{"formula": "Na1 S3 Th2", "sg": "R-3m", "xc": "r²SCAN", "density [g/cm³]": 6.72, "energy above competing phases [meV/atom]": 72, "cohesive energy [eV/atom]": 5.56, "states at Fermi level [per eV per atom]": 0.12}
{"formula": "B6 Hf2 Li1 Mg1", "sg": "P2₁/m", "xc": "r²SCAN", "net magnetic moment [μB per atom]": 0.00}
{"formula": "Cu2 Hg1 Li2 S8 Sn2 Zn1", "sg": "P-4", "xc": "r²SCAN", "net magnetic moment [μB per atom]": 0.00}
{"formula": "Bi2 Hg1 Ir7 Rh2 Sn8", "sg": "R-3m", "xc": "r²SCAN", "formation energy [eV per atom]": -0.22}
{"formula": "Cs1 In2 Sc3 Se6", "sg": "P-1", "xc": "r²SCAN", "density [g/cm³]": 4.59, "energy above competing phases [meV/atom]": 32, "cohesive energy [eV/atom]": 4.28}
{"formula": "Ba2 Fe2 Ge1 O7", "sg": "Cc", "xc": "r2SCAN+U", "net magnetic moment [μB per atom]": 0.00}
{"formula": "Au7 Hf2 Y1", "sg": "Pmmn", "case": "(051)-oriented surface", "xc": "r²SCAN", "surface energy [J/m²]": 1.23}
{"formula": "topaz (Al₂SiO₄F₂)", "measured": "density = 3.53 g/cm³ (topaz, 298 K)", "xc": "r²SCAN", "density [g/cm³]": 3.56, "energy above competing phases [meV/atom]": -46, "cohesive energy [eV/atom]": 6.20}
{"formula": "Ca1 N4 Na1 Ta2", "sg": "R-3m", "case": "(01-15)-oriented surface", "xc": "PBEsol", "work function [eV]": 1.86}
{"formula": "LiZnGaAs2", "sg": "P-4m2", "xc": "r2SCAN+rVV10", "volume [Å³ per atom]": 19.2}
{"formula": "Al2 C2 Sr1", "sg": "P-3m1", "xc": "r2SCANh", "net magnetic moment [μB per atom]": 0.00}
{"formula": "Co15 W4", "sg": "P6₃/m", "case": "(11-20)-oriented surface", "xc": "r²SCAN", "surface energy [J/m²]": 2.86}
{"formula": "Ba2 Si4 Sr1", "sg": "P4₂/mnm", "xc": "r²SCAN", "bulk modulus [GPa]": 37}
{"formula": "Hf2 Ru1 W3", "sg": "R-3m", "case": "(11-26)-oriented surface", "xc": "r²SCAN", "surface energy [J/m²]": 3.16}
{"formula": "N1 Re3", "sg": "P-6m2", "xc": "r²SCAN", "formation energy [eV per atom]": -0.10}
{"formula": "Al2Cr2Se5", "sg": "R-3m", "xc": "r2SCAN+rVV10", "density [g/cm³]": 4.57, "energy above competing phases [meV/atom]": 43, "cohesive energy [eV/atom]": 4.01, "states at Fermi level [per eV per atom]": 0.20}
{"formula": "Be1 Mg2 Te4 Zn1", "sg": "Pm", "xc": "HSE06 with spin-orbit coupling where it matters, at 300 K", "density-of-states mass of the holes in HSE06 [mₑ]": 0.95}
{"formula": "Ir1 La1 Si1", "sg": "P2₁3", "case": "without spin polarization", "xc": "r²SCAN", "formation energy [eV per atom]": -1.10}
{"formula": "Ge1 K2 O5 Ti1", "sg": "P4/nmm", "xc": "r²SCAN", "electron self-trapping energy [eV]": 1.01, "depth of the self-trapped electron's level [eV]": 2.11, "self-trapping energy of an electron on a metal or metalloid [eV]": 1.01}
{"formula": "Al3BC", "sg": "Ibca", "xc": "r²SCAN", "shear modulus [GPa]": 127, "Young's modulus [GPa]": 295}
{"formula": "Bi11 Cu12 Gd1 S36 Sr12", "sg": "Pm", "xc": "r²SCAN", "remark": "the magnetic order is undecided", "largest atomic moment [μB]": 6.96, "magnetisation [T]": 0.05, "lead of parallel spins over the best other order [meV per magnetic atom]": 0.0}
{"formula": "B1 Gd7 O32 Ta1 V7", "sg": "Cm", "xc": "HSE06", "density [g/cm³]": 5.60, "energy above competing phases [meV/atom]": 53}
{"formula": "Al2 Te5", "sg": "C2/c", "xc": "r2SCAN+rVV10", "formation energy [eV per atom]": -0.37}
{"formula": "O20 Sn3 Ta7", "sg": "Cc", "xc": "r²SCAN", "bulk modulus [GPa]": 134}